DFT results

Q: What does r2SCAN give for the recoil ejection of HF from the surface of rearranged form of amorphous HfO2 with F, then modified (added HF: 5.0 per nm²) (HF recoiling as a unit along the outward normal, bound to the surface by 1 F–Hf bond, its F initially 2.49 Å below the uppermost atom, 1.19 nm² supercell at 0 K) (remark: not checked against measurements; a learned potential made the glass)?
A: The frozen-atom removal energy (to take neutral HF far away with every atom frozen) is 1.83 eV.

Q: What does RPBE on r2SCAN geometries give for the recoil ejection of AlCl2 from the surface of initially bare Al(110), then modified (added Cl: 8.9 per nm²) (kick along the outward normal to the group AlCl2 as a whole, which has 2 Al-Cl bonds to the surface and whose Al lies 1.66 Å below the highest atom, 0.90 nm² cell at 0 K) (remark: the same calculation in r2SCAN missed its lab check on differences between elements' cohesive energies)?
A: The frozen-atom removal energy (to take neutral AlCl2 far away with every atom frozen) is 2.75 eV.

Q: What does RPBE on r2SCAN geometries give for the recoil ejection of H from the surface of initially bare Si(100), with buckled dimers (p(2×2)), then modified (added H: 8.5 per nm²) (kick along the outward normal to the H atom, which has 1 H-Si bond to the surface and is outermost, 1.18 nm² cell at 0 K) (remark: the same calculation in r2SCAN missed its lab check on differences between elements' cohesive energies)?
A: The frozen-atom removal energy (to take neutral H far away with every atom frozen) is 3.35 eV.

Task: estimate the r2SCAN result for the recoil ejection of SO from the surface of monolayer of MoS2, then modified (S replaced by 2 O: 2.9 per nm²) (kick along the outward normal to the group SO as a whole, which has 2 S-O bonds to the surface and whose S lies 0.87 Å below the highest atom, 1.40 nm² cell at 0 K) (remark: not checked against measurements).
Answer: frozen-atom removal energy (to take neutral SO far away with every atom frozen) 3.53 eV

Task: estimate the HSE06 on r2SCAN geometries result for the recoil ejection of F from the surface of rearranged amorphous InGaZnO$_{4}$ with OH, then modified by adding 5.2 HF per nm² (F atom 0.69 Å below the topmost atom, with 1 F-Zn bond to the surface, recoil along the outward surface normal, 1.16 nm² cell, 0 K) (remark: not checked against measurements; a learned potential made the glass).
Answer: frozen-atom removal energy (to take neutral F far away with every atom frozen) 5.97 eV

Q: What does HSE06 on r2SCAN geometries give for the recoil ejection of Cl from the surface of pristine Ge(100) in the p(2×2) buckled-dimer reconstruction after an uptake of 6.3 HCl nm⁻² (T = 0 K, cell area A = 1.28 nm², outward recoil ⊥ surface, outermost Cl bound to 1 surface Ge) (remark: the same calculation in r2SCAN missed its lab check on differences between elements' cohesive energies)?
A: The frozen-atom removal energy (to take neutral Cl far away with every atom frozen) is 3.78 eV.